According to MS-PBEl, ZrW₂CrMo₂N₆ (space group P312) has a volume of 10.1 Å³ per atom.